orthorhombic Ni<sub>3</sub>PtCo<sub>2</sub> (Amm2) | PBEsol+SOC | D(E) averaged from about 0.2 eV below to about 0.2 eV above E<sub>F</sub> 1.188 states/eV per atom | highest spin moment of any atom 1.789 μB | max. abs. orbital moment on a single atom 0.095 μB
Mg3Pd, (11-20) film, about 12 Å thick | rev-vdW-DF2 (remark: doubtful) | D(E) averaged from about 0.2 eV below to about 0.2 eV above E<sub>F</sub> 0.521 states/eV per atom
rhombohedral HfBaAs<sub>2</sub>(11-20) (R-3m), 6.0 Å thick film | r²SCAN | D(E) averaged from about 0.2 eV below to about 0.2 eV above E<sub>F</sub> 0.529 states/eV per atom
tetragonal ScCaSe<sub>2</sub>(100) (P4/nmm), 7.9 Å thick film | PBEsol | D(E) averaged from about 0.2 eV below to about 0.2 eV above E<sub>F</sub> 0.423 states/eV per atom
orthorhombic CrTi<sub>2</sub>CN<sub>2</sub>(001) (Immm), 13.3 Å thick film | PBEsol | D(E) averaged from about 0.2 eV below to about 0.2 eV above E<sub>F</sub> 0.545 states/eV per atom | spin polarisation near the Fermi level 25.90 % | highest spin moment of any atom 1.716 μB
Hf5Rh4Zn (P4/mmm), (110) surface, 9.3 Å film | HISS | D(E) averaged from about 0.2 eV below to about 0.2 eV above E<sub>F</sub> 0.396 states/eV per atom
hexagonal TiPo(10-10) (P6<sub>3</sub>/mmc), 9.7 Å thick film | LDA | D(E) averaged from about 0.2 eV below to about 0.2 eV above E<sub>F</sub> 1.358 states/eV per atom
tetragonal RhLaPF(100) (P4/nmm), 7.8 Å thick film | r²SCAN | D(E) averaged from about 0.2 eV below to about 0.2 eV above E<sub>F</sub> 0.315 states/eV per atom
tetragonal Sn<sub>3</sub>Te(110) (P4/mmm), 6.1 Å thick film | v2-sregTM (remark: doubtful) | D(E) averaged from about 0.2 eV below to about 0.2 eV above E<sub>F</sub> 0.550 states/eV per atom
monoclinic Sc<sub>2</sub>Fe<sub>2</sub>CSn<sub>2</sub>(010) (C2/m), 8.4 Å thick film | vdW-DF | D(E) averaged from about 0.2 eV below to about 0.2 eV above E<sub>F</sub> 0.634 states/eV per atom | spin polarisation near the Fermi level -17.09 % | highest spin moment of any atom 2.369 μB
tetragonal InTa<sub>3</sub>(110) (P4/mmm), 12.1 Å thick film | LDA | D(E) averaged from about 0.2 eV below to about 0.2 eV above E<sub>F</sub> 0.757 states/eV per atom
tetragonal NiIr<sub>3</sub>(100) (I4/mmm), 7.5 Å thick film | HSE06 | D(E) averaged from about 0.2 eV below to about 0.2 eV above E<sub>F</sub> 1.129 states/eV per atom
tetragonal NbNiGe<sub>2</sub>(101) (P4/nmm), 10.1 Å thick film | HSE12s | D(E) averaged from about 0.2 eV below to about 0.2 eV above E<sub>F</sub> 0.292 states/eV per atom | spin polarisation near the Fermi level -9.77 % | highest spin moment of any atom 1.062 μB
rhombohedral Sc<sub>2</sub>SiTe (R-3m) | r²SCAN | D(E) averaged from about 0.2 eV below to about 0.2 eV above E<sub>F</sub> 0.155 states/eV per atom | mean carrier speed at the Fermi energy 5.707 10⁵ m/s
hexagonal Rh<sub>2</sub>Mg(10-10) (P6<sub>3</sub>/mmc), 8.8 Å thick film | HSE06 | D(E) averaged from about 0.2 eV below to about 0.2 eV above E<sub>F</sub> 0.562 states/eV per atom
L12 Ir<sub>3</sub>Ti (Pm-3m) | LDA | D(E) averaged from about 0.2 eV below to about 0.2 eV above E<sub>F</sub> 0.695 states/eV per atom | mean carrier speed at the Fermi energy 4.812 10⁵ m/s
monoclinic GaCuV<sub>2</sub>(010) (P2<sub>1</sub>/m), 6.2 Å thick film | HISS | D(E) averaged from about 0.2 eV below to about 0.2 eV above E<sub>F</sub> 0.483 states/eV per atom
monoclinic Sn<sub>3</sub>Ni<sub>3</sub>Au(010) (Cm), 8.0 Å thick film | HSE06 | D(E) averaged from about 0.2 eV below to about 0.2 eV above E<sub>F</sub> 0.412 states/eV per atom
cubic NpH<sub>2</sub>(111) (Fm-3m), 5.9 Å thick film | PBEsol (remark: not the ground state) | D(E) averaged from about 0.2 eV below to about 0.2 eV above E<sub>F</sub> 1.555 states/eV per atom | spin polarisation near the Fermi level 92.91 % | highest spin moment of any atom 3.000 μB
monoclinic RhRu<sub>5</sub>(100) (C2/m), 4.7 Å thick film | LDA | D(E) averaged from about 0.2 eV below to about 0.2 eV above E<sub>F</sub> 1.218 states/eV per atom
tetragonal Cr<sub>5</sub>V<sub>4</sub>(100) (I4/mmm), 8.6 Å thick film | LDA | D(E) averaged from about 0.2 eV below to about 0.2 eV above E<sub>F</sub> 1.222 states/eV per atom
tetragonal Al<sub>2</sub>Sc<sub>2</sub>La(100) (P4/mbm), 8.5 Å thick film | GAM | D(E) averaged from about 0.2 eV below to about 0.2 eV above E<sub>F</sub> 1.363 states/eV per atom
tetragonal Ni<sub>3</sub>CoFe (I4mm) | r²SCAN | D(E) averaged from about 0.2 eV below to about 0.2 eV above E<sub>F</sub> 0.893 states/eV per atom | spin polarisation near the Fermi level -70.62 % | highest spin moment of any atom 2.944 μB
TaRuRhGe (I-4m2), (100) surface, 8.0 Å film | r²SCAN+D3(BJ) | D(E) averaged from about 0.2 eV below to about 0.2 eV above E<sub>F</sub> 0.697 states/eV per atom
tetragonal Mo<sub>8</sub>Ta (I4/mmm) | r²SCAN+SOC | D(E) averaged from about 0.2 eV below to about 0.2 eV above E<sub>F</sub> 0.517 states/eV per atom
monoclinic Ta<sub>3</sub>Hf<sub>2</sub>Si<sub>4</sub>(010) (P2<sub>1</sub>/c), 10.2 Å thick film | PBEsol (remark: doubtful: the average over energy may be far from the value at the Fermi level itself, and can even change the other way) | D(E) averaged from about 0.2 eV below to about 0.2 eV above E<sub>F</sub> 0.494 states/eV per atom
HfRhSi, (100) film, about 13 Å thick, with Zr for the outermost Hf | r²SCAN | D(E) averaged from about 0.2 eV below to about 0.2 eV above E<sub>F</sub> 0.548 states/eV per atom
tetragonal Ti<sub>4</sub>CSb<sub>2</sub> (I4/mmm) | r²SCAN+SOC | D(E) averaged from about 0.2 eV below to about 0.2 eV above E<sub>F</sub> 0.884 states/eV per atom
Sc7Co2S2 (Imm2), (010) surface, 6.8 Å film | HSE12s | D(E) averaged from about 0.2 eV below to about 0.2 eV above E<sub>F</sub> 0.867 states/eV per atom
BaCa2Mg (P4mm), (110) surface, 11.6 Å film | PBEsol (remark: doubtful) | D(E) averaged from about 0.2 eV below to about 0.2 eV above E<sub>F</sub> 1.338 states/eV per atom
half-Heusler BiNiZr | HSE06 | D(E) averaged from about 0.2 eV below to about 0.2 eV above E<sub>F</sub> 0.469 states/eV per atom | mean carrier speed at the Fermi energy 6.156 10⁵ m/s
tetragonal Nb<sub>2</sub>Ta (I4/mmm) | HSE06 | D(E) averaged from about 0.2 eV below to about 0.2 eV above E<sub>F</sub> 1.205 states/eV per atom | mean carrier speed at the Fermi energy 5.462 10⁵ m/s